{"formula": "GeSn2N4", "sg": "P2_1/m", "case": "+1% [001] uniaxial strain", "xc": "PBEsol", "elastic strain energy [meV/atom]": 0.512, "applied uniaxial stress (σ > 0 for tension) [GPa]": 1.165}